DFT results

We ran PET-OMat-S (machine-learned potential) on tetragonal NbCo₄Ge₆ (No. 121) and found that its C44 is 24.44 GPa, its Poisson's ratio (Voigt–Reuss–Hill average) is 0.353, its longitudinal wave speed c_L in a polycrystal is 5.087 km/s, its aggregate shear-wave velocity V_S is 2.425 km/s and its elastic Debye temperature θ_D is 330.3 K.
When cubic Laves phase HfFe₂ is calculated with hybrid DFT (HSE06), the C44 is 99.32 GPa, the largest on-site spin moment is 2.890 μB, the Poisson's ratio (Voigt–Reuss–Hill average) is 0.232, the longitudinal wave speed c_L in a polycrystal is 5.063 km/s, the aggregate shear-wave velocity V_S is 2.991 km/s and the elastic Debye temperature θ_D is 398.0 K.
When tetragonal MgSc₂Ir (No. 123) is calculated with PET-OMat-S (machine-learned potential), the C44 is 53.84 GPa, the Poisson's ratio (Voigt–Reuss–Hill average) is 0.318, the longitudinal wave speed c_L in a polycrystal is 3.862 km/s, the aggregate shear-wave velocity V_S is 1.997 km/s and the elastic Debye temperature θ_D is 243.5 K.
We ran DFT-PBEsol on rhombohedral NiMoF₆ (No. 148) and found that its C44 is 43.28 GPa, its largest on-site spin moment is 1.514 μB, its Poisson's ratio (Voigt–Reuss–Hill average) is 0.170, its longitudinal wave speed c_L in a polycrystal is 3.936 km/s, its aggregate shear-wave velocity V_S is 2.482 km/s and its elastic Debye temperature θ_D is 348.6 K.
We ran PET-OMAD-S (machine-learned potential) on scheelite-type BaWO4 (I41/a) (started as I41/a) and found that its C44 is 26.19 GPa, its Poisson's ratio (Voigt–Reuss–Hill average) is 0.321, its longitudinal wave speed c_L in a polycrystal is 3.804 km/s, its aggregate shear-wave velocity V_S is 1.951 km/s and its elastic Debye temperature θ_D is 255.4 K.
We ran SevenNet-l3i5 (machine-learned potential) on rhombohedral AgRh₇ (No. 166) and found that its C44 is 42.81 GPa, its Poisson's ratio (Voigt–Reuss–Hill average) is 0.356, its longitudinal wave speed c_L in a polycrystal is 5.068 km/s, its aggregate shear-wave velocity V_S is 2.396 km/s and its elastic Debye temperature θ_D is 327.7 K.
When tetragonal RhPt₃Pd₂ (No. 123) is calculated with MACE-MPA-0 (machine-learned potential), the C44 is 91.73 GPa, the Poisson's ratio (Voigt–Reuss–Hill average) is 0.351, the longitudinal wave speed c_L in a polycrystal is 4.380 km/s, the aggregate shear-wave velocity V_S is 2.097 km/s and the elastic Debye temperature θ_D is 283.0 K.
We ran PET-OMAD-S (machine-learned potential) on hexagonal YHf₃N₄ (No. 194) and found that its C44 is 166.1 GPa, its Poisson's ratio (Voigt–Reuss–Hill average) is 0.231, its longitudinal wave speed c_L in a polycrystal is 6.023 km/s, its aggregate shear-wave velocity V_S is 3.561 km/s and its elastic Debye temperature θ_D is 513.6 K.
When Zr2PdAu3 (P4mm) is calculated with MACE-MPA-0 (machine-learned potential), the C44 is 64.42 GPa and the Poisson's ratio (Voigt–Reuss–Hill average) is 0.360.
We ran PET-OMAD-S (machine-learned potential) on trigonal ordered LiTaSe₁.₅S₀.₅ (No. 156) and found that its C44 is 41.11 GPa, its Poisson's ratio (Voigt–Reuss–Hill average) is 0.236, its longitudinal wave speed c_L in a polycrystal is 4.158 km/s, its aggregate shear-wave velocity V_S is 2.443 km/s and its elastic Debye temperature θ_D is 313.9 K.
When tetragonal BAl₄P₄As (No. 82) is calculated with GFN1-xTB (tight binding), the C44 is 54.32 GPa, the Poisson's ratio (Voigt–Reuss–Hill average) is 0.276, the theoretical Vickers hardness (H_v, empirical model) is 6.383 GPa, the longitudinal wave speed c_L in a polycrystal is 7.058 km/s, the aggregate shear-wave velocity V_S is 3.927 km/s and the elastic Debye temperature θ_D is 485.9 K.
When CdZn6S7 (R3m) is calculated with PET-OMat-S+D3(BJ) (machine-learned potential), the C44 is 25.01 GPa, the Poisson's ratio (Voigt–Reuss–Hill average) is 0.318, the longitudinal wave speed c_L in a polycrystal is 5.126 km/s, the aggregate shear-wave velocity V_S is 2.647 km/s and the elastic Debye temperature θ_D is 323.9 K.